{"compound": "rock-salt indium(III) nitride", "space_group": "Fm-3m, cubic", "experiment": "InN (P63mc): Debye temperature = 674 K (300 K)", "method": "HSE", "longitudinal wave velocity of the polycrystalline aggregate [km s⁻¹]": 6.329, "polycrystalline transverse sound velocity [km s⁻¹]": 3.624, "θD from the mean sound velocity [K]": 516.4}
{"compound": "Pd5PtB4", "space_group": "C2, monoclinic", "method": "GGA-PBEsol", "longitudinal wave velocity of the polycrystalline aggregate [km s⁻¹]": 5.148, "polycrystalline transverse sound velocity [km s⁻¹]": 2.446, "θD from the mean sound velocity [K]": 359.6}